Computed values

Crystal & Space group & Functional & Average energy of the filled Au d states [eV] \\
\hline
La2Au & Pnma & r2SCAN+rVV10 & -5.01 \\
SrAuIn & Pnma & r²SCAN & -4.78 \\